DFT results

crystal	space group	case	method	hydrolysis energy (forming HBr) [eV per H₂O]
tin(II) bromide	#62	anion: Br	r²SCAN+rVV10	0.60